Computed values

Task: estimate the r2SCAN ΔSCF on r2SCAN+rVV10 geometries result for a Cl atom (in Cl2Hf; bonded to Hf, and to Hf of the surface) of the adsorbed product of the step O-H* + O-HfCl3* → (O)2HfCl2* + HCl (earlier: HfCl4 binds at O-H and loses Cl as HCl) on hydroxyl-covered monoclinic HfO2(-111) with OH densities of 2.3 nm⁻² (terminal) and 2.3 nm⁻² (bridging) (adsorbed at an areal density of 0.76/nm²) (remark: its lab check passed, but had no case like this; the product may have lower forms).
Answer: Cl 2p3/2 XPS binding energy referred to the vacuum level of the surface before adsorption and calibrated to a single measured peak 204.63 eV

Q: What does LDA give for HfO2:Al (Pca2₁, 6.25% cation-site substitution, 1.56% of O sites vacant for charge balance) (film orientation (111), biaxial strain -2%, one Hf30Al2O63 SQS, switching path: uniform, via Pbcm, oxygen through the cation planes) (remark: the same calculation in r2SCAN+rVV10 missed its lab check; the polar phase is strongly distorted; real films switch at far lower fields)?
A: The ideal coercive field from the steepest point of the switching energy profile, forward is 18.2 MV/cm and the Ec,int from the path's maximum slope, backward direction is 15.2 MV/cm.

Q: What does r2SCAN give for a H–O defect pair (H(i)–O(i)) in α-Al2O3 (charge +1, C1 symmetry, local vibrational mode: the 4th highest of 4, mainly a stretch of O-O) (remark: its lab check passed, but had no case like this)?
A: The ν_harm(¹⁸O) − ν_harm(¹⁶O) for isotopic substitution of the defect O is -27.9 cm-1 and the harmonic ¹⁶O → ¹⁸O isotope shift for an O atom 1.45 Å from the defect O atom is -26.3 cm-1.

Task: estimate the scalar-relativistic r2SCAN result for a single gas-phase pair of neutral Mn and La atoms (lowest electronic state found, head-on collision, vs. center-of-mass energy) (remark: not checked against measurements).
Answer: distance of closest approach at 300 eV 0.849 angstrom, distance of closest approach at 1000 eV 0.619 angstrom and distance of closest approach at 3000 eV 0.4453 angstrom

Q: What does r2SCAN give for an O atom (bonded to 2 In and 1 Ga; 1.74 Å from the defect) at interstitial H (charge +1; as a hydroxyl; nearest metals In at 2.5 Å, Ga at 2.6 Å, Ga at 2.7 Å, Zn at 2.7 Å and In at 3.0 Å) in amorphous InGaZnO4 (remark: such values missed their lab check; a learned potential made the glass)?
A: The C_Q(¹⁷O) is 3.35 MHz and the EFG tensor asymmetry is 0.34.

Task: estimate the DD-RSH-CAM result for an interstitial Ar atom in alpha-quartz SiO2 (P3_221).
Answer: d_min(Ar–O), q = 0 2.57 angstrom

Q: What does r2SCAN+rVV10//rev-vdW-DF2 give for SiCl2OH adsorbed on Ru/Si-terminated CsCl-type RuSi(110) (remark: the same calculation in rev-vdW-DF2 missed its lab check)?
A: The formation energy relative to H2O(g), SiH4(g), HCl(g) and H2(g) is -4.13 eV.

Q: What does B2GP-PLYP-D3(BJ)//ωB97X-D3(BJ) give for the GeI2⁻ + Cl dissociation channel of electron attachment to an isolated GeClI2 molecule (remark: not checked against measurements)?
A: The thermochemical onset at 0 K is 0.36 eV.

Q: What does r2SCAN+rVV10 give for the etch step *MoBr2 + *Br → MoBr3(g) (the Mo is an adatom, and takes Br from the terrace) on Mo(110) with 0.9 Br per nm² on its terrace (1.12 nm² cell) (remark: other bonds change too; the saddle may be that of another motion)?
A: The Mo-Br separation at the saddle point (bond formed in the reaction) is 2.75 angstrom, the Mo-Br distance at the transition state, a bond that the reaction breaks, shorter of two is 4.21 angstrom, the r‡(Mo-Br), longer of two cleaved bonds is 5.27 angstrom and the lower-bound estimate of the imaginary harmonic frequency at the transition state is 54 cm-1.

Q: What does r2SCAN+rVV10 give for a surface N atom (bonded to H and Al, and to Hf of the adsorbate; accepting an H bond from N, donating an H bond to N; level with the adsorbate-free surface's top heavy atom) beside the adsorbed product of the step N-H* + HfCl4 → N-HfCl3* + HCl on AlN(10-10) with 1 ML of NH2 on Al and 1 ML of H on N (1 ML = one per top-layer atom of that element) (adsorbed at an areal density of 1.08/nm²) (remark: the product may have lower forms)?
A: The length of the N–H bond is 1.03 angstrom, the length of the N–Al bond is 1.83 angstrom, the d(N–Hf_ads) is 1.95 angstrom, the H···A contact length of the accepted hydrogen bond (D = N) is 2.23 angstrom and the r(H···N) as hydrogen-bond donor is 2.04 angstrom.

Task: estimate the r2SCAN+rVV10 result for the etch step CH3F(g) → CH3 (on 1 N) + F (on 1 Si) (CH3F breaking its C-F bond) on bare β-Si3N4(0001) slab (lateral cell size: 1.50 nm²) (remark: the surface is metastable, as it has a lower form).
Answer: μ⊥(products adsorbed) − μ⊥(initial surface) per cell, positive toward the vacuum 0.15 e Å

Q: What does CCSD(T)//ωB97X-D3(BJ) give for gaseous TeMe(vinyl) (name: methyl(vinyl)tellurium) (remark: not checked against measurements; the ion is at best metastable)?
A: The adiabatic electron affinity EA_ad (anion fragments into a weakly bound complex) is -0.16 eV and the vertical detachment energy of the anion (weakly bound fragments) is 2.03 eV.

Task: estimate the r2SCAN+rVV10//rev-vdW-DF2 result for Al(CH3)3Cl* + RuCl(CO)3* → Ru(CH3)Cl(CO)3* + Al(CH3)2Cl* on RuAl(100) (Al termination) (remark: the same calculation in rev-vdW-DF2 missed its lab check; an adsorbate has partly split).
Answer: ΔE‡ from the separately adsorbed reactants 1.30 eV

Q: What does r2SCAN+rVV10 give for P on As's site in As2Se3 (C2/m) (on the 4i site with 3 Se neighbours at a mean 2.47 Å)?
A: The d_min(P–Se), q = 0 is 2.28 angstrom, the P displacement from the ideal lattice site, charge state 0 is 0.12 angstrom, the d_min(P–Se), q = -2 is 2.29 angstrom, the P displacement from the ideal lattice site, charge state -2 is 0.69 angstrom, the d_min(P–Se), q = -4 is 2.27 angstrom and the P displacement from the ideal lattice site, charge state -4 is 0.71 angstrom.

Task: estimate the r2SCAN+rVV10 result for a C atom (bonded to H, C and S, and to Ni of the surface) of intact adsorbed thiophene on clean NiSi(010) (Pnma setting, b the shortest axis) (adsorbed at an areal density of 0.89/nm²) (remark: the thin slab distorts; the surface is metastable, as it has a lower form).
Answer: length of the C–H bond 1.08 angstrom, d(C–C) 1.39 angstrom, length of the C–S bond 1.78 angstrom, adsorbate–substrate bond distance d(C–Ni) 2.10 angstrom and height along the surface normal, measured from the adsorbate-free slab's topmost heavy atom 2.1 angstrom

Q: What does optB88-vdW//rev-vdW-DF2 give for SiF3I adsorbed on Si-terminated tetragonal WSi2(112) (remark: the same calculation in rev-vdW-DF2 missed its lab check on binding energies)?
A: The harmonic Gibbs free energy of adsorption at 10 Pa and 200 °C is 0.76 eV, the harmonic Gibbs free energy of adsorption at 10 Pa and 300 °C is 1.00 eV and the harmonic Gibbs free energy of adsorption at 10 Pa and 400 °C is 1.24 eV.